DFT results

According to r2SCAN ΔSCF on r2SCAN+rVV10 geometries, an N atom (in C6H20N4Ta; bonded to 2 C and Ta; one of 3 alike) of the adsorbed product of the step N-Ta(NMe2)4* + NH3 → N-Ta(NH2)(NMe2)3* + HNMe2 (earlier: Ta(NMe2)5 binds at N-H and loses NMe2 as HNMe2) on (0001) surface of β-Si3N4 with NH2 and NH coverages of 6.0 and 6.0 nm⁻² (areal coverage of 0.67 per square nanometer) (remark: its lab check passed, but had no case like this; the product may have lower forms) has a N 1s binding energy (referenced to the vacuum level of the adsorbate-free surface, calibrated to one measured line) of 401.97 eV, a N 1s CLS relative to the substrate component of 1.55 eV, a N 1s initial-state shift vs. the substrate line of 1.38 eV and a final-state component of the N 1s CLS (referenced to the substrate line) of 0.17 eV.